HSE06 predicts that Sr substituting for La in LaScB2O6 (R-3) (1 in 4) (remark: doubtful: it includes the strain energy of another functional's geometry) has a ΔE_sub of 4.9 eV.

r2SCAN predicts that Ru₂ZnAl₃ (P4/mmm) has a lattice parameter along the a axis of 3.104 Å, a lattice parameter c of 8.499 Å, a ρ_calc of 7.066 g/cm3, an avg. NN distance rNN of 2.566 Å and a shortest nearest-neighbor distance of 2.518 Å.

HSE06+D3 gives a nanosheet of arsenic dioxide (Pnma) (N = 2 layers) a calculated Eg (direct) of 5.391 eV.

r2SCAN+D3(BJ) gives the (100) surface of Ag2SnSTe2 (Cmc21) (19.9 Å film) an electron affinity χ of 4.6 eV.

r2SCAN predicts that the (11-20) surface of Rb4PtAs2 (R-3m) (8.7 Å film) has a work function Φ of 2.3 eV.

HSE06 gives a nanosheet of SnSiTe₃ (P3̄1m) (number of layers: 1) an ionization potential of 5.1 eV.

LDA gives In substituting for Si in PuRu2Si2 (I4/mmm) (1 in 10) (remark: doubtful: it includes the strain energy of another functional's geometry) a ΔE_sub of 2.5 eV.

r2SCAN gives Sb substituting for Te in Na₃TeF (R3̄m) (sublattice concentration 1/7) a calculated max. energy gap near EF of 2.208 eV and a calculated E_gap (HOMO-LUMO) of 0.349 eV.